Simulation summary

Compound & Case & Theory & Remark & Lowest principal value of the elastic dipole (positive if it expands the crystal) (charge -2, Fermi level at the valence band top) [eV] & Middle principal value of the elastic dipole (positive if it expands the crystal) (charge -2, Fermi level at the valence band top) [eV] & Highest principal value of the elastic dipole (positive if it expands the crystal) (charge -2, Fermi level at the valence band top) [eV] \\
\hline
hexagonal La2O3 & vacancy on the oxygen sublattice neighboring a vacancy on the lanthanum sublattice, in its lowest form at each charge & HSE06 & the supercell may bias an open shell's anisotropy; not checked against measurements & 5.6 & 7.5 & 9.3 \\